First-principles data

1. atomic H adsorbed on Al-terminated θ-CuAl2(001) precovered with 21.9 H per nm², 1.46 nm² cell: rev-vdW-DF2 (remark: the surface itself rearranges) shortest bond from adsorbate H to surface Cu 1.60 Å, shortest bond from adsorbate H to surface Al 1.90 Å